Simulation summary

Compound & Space group & Functional & Result & experimental value \\
\hline
CsSr₂PuO₅ & Immm & r2SCAN shifted to the HSE06 gap & index of refraction along a at a wavelength of 589 nm 1.90; index of refraction along b at a wavelength of 589 nm 1.92; refractive index along the c axis at 589 nm 2.01 & - \\
CaMg₂Ga₂N₄ & Cm & r2SCAN shifted to the HSE06 gap & RI at 589 nm (22° from the c axis) 2.32; index of refraction along b at a wavelength of 589 nm 2.34; refractive index at 589 nm for light polarized at 64° to a 2.39 & - \\
KCaHF₂ & P4/mmm & r2SCAN shifted to the HSE06 gap & index of refraction at 589 nm for light polarized perpendicular to the c-axis 1.50; refractive index along the c axis at 589 nm 1.51 & - \\
Nd2O2(CO3) & Cmcm & r2SCAN shifted to the HSE06 gap & index of refraction along a at a wavelength of 589 nm 1.83; index of refraction along b at a wavelength of 589 nm 1.92; refractive index along the c axis at 589 nm 1.90 & - \\
Np₂H₂TeS & P3̄m1 & r2SCAN shifted to the HSE06 gap & index of refraction at 589 nm for light polarized perpendicular to the c-axis 2.70; refractive index along the c axis at 589 nm 3.46 & - \\
Cs3Pm3PaS8 & R-3m & r2SCAN+rVV10 shifted to the HSE06 gap & index of refraction at 589 nm for light polarized perpendicular to the c-axis 2.23; refractive index along the c axis at 589 nm 2.05 & - \\
RbZn₂(HPO₄)(PO₄) & P1̄ & r2SCAN shifted to the HSE06 gap & RI at 589 nm (42° from the c axis) 1.53; refractive index at 589 nm for light polarized at 28° to a 1.54; n(589 nm) at 24° from the b axis 1.55 & - \\
Ba₃NbO₆ & P1 & r2SCAN shifted to the HSE06 gap & RI at 589 nm (57° from the c axis) 2.03; RI at 589 nm (34° from the c axis) 2.04; n(589 nm) at 26° from the b axis 2.43 & - \\
Cu₄ZrTe₄ & I4̄2m & r2SCAN+rVV10 shifted to the HSE06 gap & index of refraction at 589 nm for light polarized perpendicular to the c-axis 3.78; refractive index along the c axis at 589 nm 3.83 & - \\
Ag₃In(AsO₄)₂ & C2/m & r2SCAN shifted to the HSE06 gap & index of refraction along b at a wavelength of 589 nm 1.99; refractive index at 589 nm for light polarized at 25° to a 2.02; RI at 589 nm (23° from the c axis) 2.05 & - \\
Li₂Ca₃Br₈ & Cmce & r2SCAN+rVV10 shifted to the HSE06 gap & index of refraction along a at a wavelength of 589 nm 1.78; index of refraction along b at a wavelength of 589 nm 1.77; refractive index along the c axis at 589 nm 1.77 & - \\
gadolinium zirconate & C2/m & r2SCAN shifted to the HSE06 gap & index of refraction at 589 nm for light polarized perpendicular to the ab-plane 1.88; index of refraction along b at a wavelength of 589 nm 1.90; index of refraction along a at a wavelength of 589 nm 1.92 & - \\
LiCuIn₂Se₄ & I4̄ & r2SCAN+rVV10 shifted to the HSE06 gap & index of refraction at 589 nm for light polarized perpendicular to the c-axis 2.93; refractive index along the c axis at 589 nm 2.85 & - \\
ZnV₂O₄ & I4₁/a & r2SCAN+U shifted to the HSE06 gap & index of refraction at 589 nm for light polarized perpendicular to the c-axis 2.22; refractive index along the c axis at 589 nm 2.38 & - \\
RbInCr₂O₈ & C2/m & r2SCAN shifted to the HSE06 gap & refractive index (589 nm, nearly ⊥ bc plane) 1.96; index of refraction along b at a wavelength of 589 nm 1.99; RI at 589 nm (10° from the c axis) 2.01 & - \\
Ba₃MnO₅ & I4/mcm & r2SCAN+U shifted to the HSE06 gap & index of refraction at 589 nm for light polarized perpendicular to the c-axis 2.05; refractive index along the c axis at 589 nm 2.11 & - \\
C₄H₁₄N₂O₆S₂Zn & C2/c & r2SCAN+rVV10 shifted to the HSE06 gap & refractive index at 589 nm for light polarized at 39° to a 1.57; index of refraction along b at a wavelength of 589 nm 1.62; RI at 589 nm (22° from the c axis) 1.62 & - \\
NaTl₃Mo₂O₈ & P3̄m1 & r2SCAN shifted to the HSE06 gap & index of refraction at 589 nm for light polarized perpendicular to the c-axis 2.13; refractive index along the c axis at 589 nm 2.17 & - \\
LaMnF₇ & P2₁/c & r2SCAN+U shifted to the HSE06 gap & index of refraction along b at a wavelength of 589 nm 1.61; refractive index at 589 nm nearly normal to the ab plane 1.62; refractive index at 589 nm for light polarized at 8° to a 1.63 & - \\
KGdFeO₃ & Cmcm & r2SCAN+U shifted to the HSE06 gap & index of refraction along a at a wavelength of 589 nm 1.95; index of refraction along b at a wavelength of 589 nm 1.85; refractive index along the c axis at 589 nm 1.97 & - \\
CsNdS4 & P4/nbm & r2SCAN+rVV10 shifted to the HSE06 gap & index of refraction at 589 nm for light polarized perpendicular to the c-axis 2.53; refractive index along the c axis at 589 nm 2.22 & - \\
stibiocolumbite (NbSbO₄) & - & r2SCAN shifted to the HSE06 gap & index of refraction along a at a wavelength of 589 nm 2.43; index of refraction along b at a wavelength of 589 nm 2.38; refractive index along the c axis at 589 nm 2.41 & refractive index 2.44 (stibiocolumbite, at 589 nm, middle principal value), refractive index 2.42 (stibiocolumbite, at 589 nm, least principal value) \\
TlEr₂Cu₃S₅ & Cmcm & r2SCAN shifted to the HSE06 gap & index of refraction along a at a wavelength of 589 nm 2.91; index of refraction along b at a wavelength of 589 nm 2.96; refractive index along the c axis at 589 nm 3.08 & - \\
SrZnBe₂F₈ & C2/m & r2SCAN shifted to the HSE06 gap & index of refraction along b at a wavelength of 589 nm 1.39; refractive index (589 nm, nearly ⊥ bc plane) 1.40; RI at 589 nm (5° from the c axis) 1.41 & - \\